DFT results

Formula; Space group; System; Theory; Remark; Result; experimental value
BaSbO3; C2/m; -; LDA; doubtful: it includes the strain energy of another functional's geometry; ΔH_f -2.4 eV/atom; -
Co3Al; P-6m2; (11-20) surface, 5.1 Å film; r2SCAN; -; "density of electronic states g(E) within roughly 0.2 eV on either side of the Fermi level 0.773 states/eV per atom; spin polarization around the Fermi energy -53.79 %; largest local magnetic moment (spin contribution) 2.030 μ_B"; -
Sc2AlN3; P21/m; -; r2SCAN+D3(BJ); -; ΔH_f -1.9 eV/atom; -
Hf2NbC3; P-3m1; Zr substituting for Nb, 1 in 4; r2SCAN; -; "a 3.254 Å; lattice parameter c 7.975 Å; doped-site bond distance d_avg, averaged over the 6 nearest neighbours 2.312 Å; relative change in volume per atom 1.262 %"; -
Fe3Pt; -; (100) film, about 7 Å thick; r2SCAN; -; magnetization M 2.4 μB per atom; -
Mg3ZnN; Pm-3m; -; PBEsol; -; bulk modulus B 75 GPa; -
Fe5Ir; Cmmm; (100) face, 4.0 Å film; PBEsol+DMFT; -; "largest persistent d-electron local moment in the paramagnet 2.556 μ_B; largest unscreened (instantaneous) d-shell local moment 2.785 μ_B"; -
Ca8Sb5Te; I-4; substitutional Sn impurity at the Sb site (SnSb) (site 1 of 2), 1 in 10; LAK; doubtful: it includes the strain energy of another functional's geometry; substitution energy 1.5 eV; -
AuSn; Pnma; (100) face, 17.3 Å film; HISS; -; density of electronic states g(E) within roughly 0.2 eV on either side of the Fermi level 0.369 states/eV per atom; -
BeTe; F-43m; -; AM05; -; "computed maximum bandgap in the neighbourhood of the Fermi energy 1.964 eV; computed occupied-unoccupied gap 1.964 eV"; band gap = 2.8 eV (indirect)
Ca4Ir; I41/amd; (001) face, 8.1 Å film; r2SCAN; -; workfunction 2.7 eV; -
SrPtAl2; R-3m; (11-20) surface, 4.3 Å film; PBEsol; -; γ_surf 1.1 J m⁻²; -
LaCoN3; C2/m; neutral F interstitial (F_i), 30-atom cell; MS1; -; "net spin magnetic moment per cell 0.999 μ_B; largest local magnetic moment (spin contribution) 0.255 μ_B"; -
Ru2Rh; P3m1; -; PBEsol; -; density of electronic states g(E) within roughly 0.4 eV on either side of the Fermi level 0.954 states/eV per atom; -
KCaCl3; Cmcm; substitutional Bi impurity at the Ca site (BiCa), 1 in 6; PBEsol; -; "net spin magnetic moment per cell 1 μ_B; largest local magnetic moment (spin contribution) 0.375 μ_B"; -
Ni2Si; P-62m; (10-10) face, 16.6 Å film; HSE06; -; workfunction 4.9 eV; Ni2Si (Pnma): work function = 4.94 eV
Pb3Se2Te; P-3m1; (11-20) surface, 8.8 Å film; optB88-vdW; -; VBM depth below vacuum 4.9 eV; -
Ta; Im-3m; (001) surface, 14.8 Å film; HSE06; doubtful: it includes the strain energy of another functional's geometry; γ_surf 2.6 J m⁻²; Ta (Im-3m): mean surface energy = 2.5 J/m² (at the melting point)
Ca2AlGeP; P21/m; neutral Al vacancy, 30-atom cell; HSE03; doubtful; "net spin magnetic moment per cell 0.500 μ_B; largest local magnetic moment (spin contribution) 0.123 μ_B"; -
Fe4Zn3; -; (001)-oriented slab, about 10 Å thick ({100} on the underlying cubic axes), with Ag for the outermost Zn; SCAN+rVV10; -; "density of electronic states g(E) within roughly 0.2 eV on either side of the Fermi level 0.640 states/eV per atom; spin polarization around the Fermi energy -53.58 %; largest local magnetic moment (spin contribution) 2.818 μ_B"; -
Cr6InSi; Pm-3; -; PBEsol; -; density of electronic states g(E) within roughly 0.4 eV on either side of the Fermi level 0.730 states/eV per atom; -
HfSHBr; R3m; sheet, 1 layer; rev-vdW-DF2; -; hole eff. mass (directional harmonic avg.) 0.583 m_0; -
CsTlF2; C2/m; (001) face, 16.2 Å film; vdW-DF3-opt1; -; E_vac − E_CBM 2.0 eV; -
Rh3PtAl4; P4/mmm; (110) surface, 10.4 Å film; r2SCAN; -; density of electronic states g(E) within roughly 0.2 eV on either side of the Fermi level 0.357 states/eV per atom; -